First-principles data

Crystal; Symmetry; Case; Method; V_Ag formation energy (RPA-corrected) [eV]
GaHg2AgS4; No. 121; neutral vacancy on the Ag sublattice (VAg); r²SCAN with the RPA's correction; 1.30
InAg2BS4; No. 82; neutral vacancy on the Ag sublattice (VAg); r²SCAN+rVV10 with the RPA's correction; 0.97